Calculated properties

* bare W(110), MoCl5 adsorbed on a full inhibitor layer of hexanethiol (bound by HexSH → C6H13S* + ½ H2; 6.1 per nm²), less one molecule per cell,, 1.48 nm² cell, gas at 10 Pa: transition-state theory on r2SCAN+rVV10 (remark: not checked against measurements; each molecule is taken to wait as the bound ion; it binds more strongly between the inhibitors; the adsorbed precursor is ionized, so this holds only at about one per cell; the reference layer relaxed to a lower form; with estimated vibrations) log10 of the equilibrium fractional coverage by the intact molecule, ignoring reactions (400 °C) -0.5
* a-SiO<sub>2</sub> (4.1 OH/nm²), MoF6 adsorbed on a full inhibitor layer of (dimethylamino)trimethylsilane (bound by SiMe3(NMe2) + H* → SiC3H9* + C2H7N; 2.8 per nm²), less one molecule per cell,, 10 Pa gas pressure, 1.45 nm² cell: transition-state theory on r2SCAN+rVV10 (remark: not checked against measurements; one patch of a glass that a learned potential made; the slab has a lower form; with estimated vibrations) log10 of the equilibrium fractional coverage by the intact molecule, ignoring reactions (400 °C) -9.2
* a-HfO<sub>2</sub> (6.7 OH/nm²), (cyclopentadienyl)tris(dimethylamido)hafnium adsorbed on a full inhibitor layer of trichloro(propyl)silane (bound by Si(nPr)Cl3 + H* → SiC3H7Cl2* + HCl; 2.5 per nm²), less one molecule per cell,, 10 Pa gas pressure, 1.19 nm² cell: transition-state theory on ωB97M-V//r2SCAN+rVV10 (remark: not checked against measurements; one patch of a glass that a learned potential made; with estimated vibrations) log10 of the equilibrium fractional coverage by the intact molecule, ignoring reactions (250 °C) -4.1
* clean Mo(110) surface, MoCl5 adsorbed on a full inhibitor layer of ethanethiol (bound by EtSH → C2H5S* + ½ H2; 5.9 per nm²), 10 Pa gas pressure, 1.54 nm² cell: transition-state theory on r2SCAN+rVV10 (remark: not checked against measurements; each molecule is taken to wait as the bound ion; the adsorbed precursor is ionized, so this holds only at about one per cell; with estimated vibrations) log10 of the equilibrium fractional coverage by the intact molecule, ignoring reactions (400 °C) 0.0
* clean Pt(111) surface, MoO2Cl2 adsorbed on a full inhibitor layer of 3-hexyne (bound by hexyne → C6H9* + ½ H2; 3.0 per nm²), less one molecule per cell,, 10 Pa gas pressure, 1.67 nm² cell: transition-state theory on rev-vdW-DF2//r2SCAN+rVV10 (remark: not checked against measurements; with estimated vibrations) log10 of the equilibrium fractional coverage by the intact molecule, ignoring reactions (400 °C) -5.4
* bare Ru(0001), tricarbonyl(trimethylenemethane)ruthenium adsorbed on a full inhibitor layer of benzotriazole (bound by benzotriazole → C6H5N3*; 1.9 per nm²), 1.57 nm² cell, gas at 10 Pa: transition-state theory on rev-vdW-DF2//r2SCAN+rVV10 (remark: not checked against measurements; with estimated vibrations) log10 of the equilibrium fractional coverage by the intact molecule, ignoring reactions (250 °C) -8.1
* bare TiN(100), H2 adsorbed on a full inhibitor layer of bis(dimethylamino)dimethylsilane (bound by SiMe2(NMe2)2 → SiC4H12N* + C2H6N*; 1.1 per nm²), 1.78 nm² cell, gas at 10 Pa: transition-state theory on rev-vdW-DF2//r2SCAN+rVV10 (remark: r2SCAN+rVV10 missed its lab check on layers' densities and losses) log10 of the equilibrium fractional coverage by the intact molecule, ignoring reactions (250 °C) -10.7
* Si(100)-(2×1), with one H on each dimer atom, Si2H6 adsorbed, 1.18 nm² cell, gas at 10 Pa: transition-state theory on ωB97M-V//r2SCAN+rVV10 (remark: not checked against measurements) log10 of the equilibrium fractional coverage by the intact molecule, ignoring reactions (250 °C) -7.4
* a-Si<sub>3</sub>N<sub>4</sub> slab terminated by NH<sub>2</sub> (4.3 nm⁻²) and NH (4.3 nm⁻²), MoOF4 adsorbed on a full inhibitor layer of acetylacetone (enol) (bound by Hacac + NH2* → C5H7O2* + NH3; 3.4 per nm²), 10 Pa gas pressure, 1.16 nm² cell: transition-state theory on r2SCAN+rVV10 (remark: not checked against measurements; one patch of a glass that a learned potential made; the slab has a lower form; with estimated vibrations) log10 of the equilibrium fractional coverage by the intact molecule, ignoring reactions (400 °C) -2.7
* amorphous Al2O3 with 7.2 OH per nm², H2 adsorbed on a full inhibitor layer of iodoethane (bound by EtI + H* → C2H5* + HI; 4.5 per nm²), 1.11 nm² cell, gas at 10 Pa: transition-state theory on r2SCAN+rVV10 (remark: this method missed its lab check on layers' densities and losses; one patch of a glass that a learned potential made; the slab has a lower form) log10 of the equilibrium fractional coverage by the intact molecule, ignoring reactions (250 °C) -7.8
* OH-terminated 4H-SiC(0001) (one OH per surface Si atom), MoCl5 adsorbed, 10 Pa gas pressure, 0.98 nm² cell: transition-state theory on HSE06-D3(BJ)//r2SCAN+rVV10 (remark: not checked against measurements; on the hexagonally stacked one of this polytype's two terraces) log10 of the equilibrium fractional coverage by the intact molecule, ignoring reactions (250 °C) -7.9
* a-TiO<sub>2</sub> (4.1 OH/nm²), HfCl4 adsorbed on a full inhibitor layer of butanethiol (bound by BuSH + OH* → C4H9S* + H2O; 2.7 per nm²), less one molecule per cell,, 10 Pa gas pressure, 1.46 nm² cell: transition-state theory on rev-vdW-DF2//r2SCAN+rVV10 (remark: not checked against measurements; one patch of a glass that a learned potential made; with estimated vibrations) log10 of the equilibrium fractional coverage by the intact molecule, ignoring reactions (250 °C) 0.0
* clean (001) surface of C54-TiSi<sub>2</sub>, bis(cyclopentadienyl)dimethylhafnium adsorbed, 10 Pa gas pressure, 1.57 nm² cell: transition-state theory on rev-vdW-DF2//r2SCAN+rVV10 (remark: not checked against measurements; a lower, reacted state exists; the slab has a lower form) log10 of the equilibrium fractional coverage by the intact molecule, ignoring reactions (250 °C) -1.5
* a-Ta<sub>2</sub>O<sub>5</sub> (4.7 OH/nm²), HfCl4 adsorbed on a full inhibitor layer of trimethoxy(propyl)silane (bound by Si(nPr)(OMe)3 + H* → SiC5H13O2* + CH4O; 1.6 per nm²), less one molecule per cell,, 10 Pa gas pressure, 1.27 nm² cell: transition-state theory on r2SCAN+rVV10 (remark: not checked against measurements; one patch of a glass that a learned potential made; the slab has a lower form; with estimated vibrations) log10 of the equilibrium fractional coverage by the intact molecule, ignoring reactions (250 °C) 0.0
* amorphous MoO<sub>3</sub> with 4.1 OH/nm² (model of the native oxide on Mo), HfCl4 adsorbed on a full inhibitor layer of acetic acid (bound by AcOH + OH* → C2H3O2* + H2O; 4.1 per nm²), less one molecule per cell,, 10 Pa gas pressure, 1.46 nm² cell: transition-state theory on ωB97M-V//r2SCAN+rVV10 (remark: not checked against measurements; a better pose may have been missed; a structure isn't fully relaxed; one patch of a glass that a learned potential made; the reference layer relaxed to a lower form; with estimated vibrations) log10 of the equilibrium fractional coverage by the intact molecule, ignoring reactions (250 °C) -2.4
* a-InGaZnO<sub>4</sub> (6.9 OH/nm²), butanethiol adsorbed, 10 Pa gas pressure, 1.16 nm² cell: transition-state theory on r2SCAN+rVV10 (remark: not checked against measurements; one patch of a glass that a learned potential made; the slab has a lower form) log10 of the equilibrium fractional coverage by the intact molecule, ignoring reactions (250 °C) -5.0